Q: What does PBE0-D3(BJ)//ωB97X-D3(BJ) give for gaseous ZrCl(OMe) (name: chloro(methoxo)zirconium) (remark: not checked against measurements)?
A: The VDE (anion) is 0.93 eV.

Task: estimate the CCSD(T)//ωB97X-D3(BJ) result for gaseous MnO3Cl (name: chlorotrioxomanganese) (remark: not checked against measurements; spin-contaminated).
Answer: VDE (anion) 4.13 eV

Task: estimate the r2SCAN-D4//ωB97X-D3(BJ) result for gaseous Re(NH2) (name: amidorhenium) (remark: not checked against measurements; includes a large, rough spin-orbit shift; a structure keeps a stray imaginary mode).
Answer: VDE (anion) 0.76 eV

Task: estimate the PBE0-D3(BJ)//ωB97X-D3(BJ) result for gaseous RuOI2 (name: diiodooxoruthenium) (remark: not checked against measurements; probably a little low, as the bonds to iodine come out too short).
Answer: VDE (anion) 3.15 eV

Task: estimate the CCSD(T)//ωB97X-D3(BJ) result for gaseous RuO(OH)2 (name: dihydroxooxoruthenium) (remark: not checked against measurements).
Answer: VDE (anion) 2.26 eV

Task: estimate the r2SCAN-D4//ωB97X-D3(BJ) result for gaseous Ir(O2CH) (name: (formato)iridium) (remark: not checked against measurements; a ground state's spin is unsure; an electronic state is unsure).
Answer: VDE of the rearranged anion 2.30 eV

Q: What does B2GP-PLYP-D3(BJ)//ωB97X-D3(BJ) give for gaseous Fe(C2H4)(CO)3 (name: tricarbonyl(ethylene)iron) (remark: not checked against measurements; the double hybrid and the other functionals disagree; spin-contaminated)?
A: The VDE (anion) is 1.17 eV.

Task: estimate the PBE0-D3(BJ)//ωB97X-D3(BJ) result for gaseous CuCp(thf) (name: (cyclopentadienyl)(tetrahydrofuran)copper) (remark: not checked against measurements; the ion is at best metastable).
Answer: vertical detachment energy of the anion (weakly bound fragments) 1.40 eV

Q: What does r2SCAN-D4//ωB97X-D3(BJ) give for gaseous InMe3(OMe2) (name: (dimethyl ether)trimethylindium) (remark: not checked against measurements; the ion is at best metastable)?
A: The vertical detachment energy of the anion (weakly bound fragments) is 1.15 eV.

Q: What does r2SCAN-D4//ωB97X-D3(BJ) give for gaseous RuHCl (name: chlorohydridoruthenium) (remark: not checked against measurements)?
A: The VDE (anion) is 2.20 eV.

Task: estimate the CCSD(T)//ωB97X-D3(BJ) result for gaseous Ti(OiPr) (name: isopropoxotitanium) (remark: not checked against measurements).
Answer: VDE (anion) 0.95 eV

Q: What does PBE0-D3(BJ)//ωB97X-D3(BJ) give for gaseous 1,3-C4F6 (name: hexafluoro-1,3-butadiene) (remark: not checked against measurements)?
A: The VDE (anion) is 1.95 eV.

Q: What does B2GP-PLYP-D3(BJ)//ωB97X-D3(BJ) give for gaseous Ti(NH2)(NMe2) (name: amido(dimethylamido)titanium) (remark: not checked against measurements; spin-contaminated)?
A: The VDE (anion) is 0.25 eV.

Q: What does PBE0-D3(BJ)//ωB97X-D3(BJ) give for gaseous InH3(NMe3) (name: trihydrido(trimethylamine)indium) (remark: not checked against measurements; the ion is at best metastable)?
A: The vertical detachment energy of the anion (weakly bound fragments) is 1.32 eV.

Q: What does ωB97M-V//ωB97X-D3(BJ) give for gaseous C2HF (name: fluoroacetylene) (remark: not checked against measurements; unsure, as CCSD(T) disagrees; the ion is at best metastable)?
A: The VDE (anion) is 1.44 eV.

Q: What does B2GP-PLYP-D3(BJ)//ωB97X-D3(BJ) give for gaseous ZnEtI (name: ethyliodozinc) (remark: not checked against measurements; probably a little low, as the bonds to iodine come out too short)?
A: The VDE (anion) is 1.35 eV.